Formula & Symmetry & Method & ρλ along the worst axis [×10⁻¹⁶ Ω m²] \\
\hline
yttrium palladium germanide (Y$_{3}$Pd$_{2}$Ge$_{4}$) & C2/m, No. 12 & DFT-r2SCAN & 55.0 \\